| Formula | System | Method | Remark | E_th (thermochemical, 0 K) [eV] |
|---|---|---|---|---|
| the gas-phase dissociative electron attachment e⁻ + tBuOH → OtBu⁻ + H | parent molecule: tert-butanol | CCSD(T)//ωB97X-D3(BJ) | not checked against measurements | 2.64 |